{"compound": "GaPt3Ti2", "space_group": "P4/mmm, No. 123", "method": "DFT (LDA)", "remark": "doubtful", "mean density of states in a window of roughly ±0.2 eV centred on E_F [states/eV per atom]": 0.999}
{"compound": "Mg3O4Zn", "space_group": "Imm2, No. 44", "system": "under 12 GPa", "method": "PET-OMat-S (machine-learned potential)", "average κ_L at 300 K [W/mK]": 32.44, "directionally averaged lattice thermal conductivity at 300 K without isotope scattering [W/mK]": 34.02}